First-principles data

Li5BCH2 (space group P-6m2); phonons alone in PBEsol, at 300 K; 300 K mean free path of conduction electrons 11.3 nm
SnZr2 (space group P6_3/mmc); phonons alone in r²SCAN, at 300 K; 300 K mean free path of conduction electrons 12.4 nm
Ti3B2C2 (space group R-3m); phonons alone in PBEsol, at 300 K; 300 K mean free path of conduction electrons 33.4 nm
Ca3N (space group P-3m1); phonons alone in PBEsol, at 300 K; 300 K mean free path of conduction electrons 31.7 nm